Calculated properties

Calculations on Ba2SrP2O6 (C2/m, monoclinic) with DFT (PBEsol) yield a heat of formation of -2.4 eV atom⁻¹.

With DFT (PBEsol), we obtain for LuCuSi (P6_3mc, hexagonal) a lowest ω_opt(Γ) (< 0 if imaginary) of 108.4 1/cm.

Calculations on CdHg3STe3 (Amm2) with DFT (PBEsol) yield a cell volume per atom of 32 Å3/atom.

Calculations on Hf2ZrTiO8 (Cmm2, orthorhombic) with DD-RSH-CAM yield a calculated energy band gap of 5.5 eV.